Task: estimate the r2SCAN meta-GGA result for MgCoSn (space group Pnma).
Answer: orbital-resolved DOS at E$_F$ for Co 3d (eV⁻¹ per Co atom) 0.52, orbital-resolved DOS at E$_F$ for Sn 5s (eV⁻¹ per Sn atom) 0.018 and orbital-resolved DOS at E$_F$ for Sn 5p (eV⁻¹ per Sn atom) 0.21

Q: What does r2SCAN+rVV10 give for thallium uranium plutonium sulfide (Tl$_2$UPuS$_4$) (space group P2/m)?
A: The orbital-resolved DOS at E$_F$ for S 3p (eV⁻¹ per S atom) is 0.028.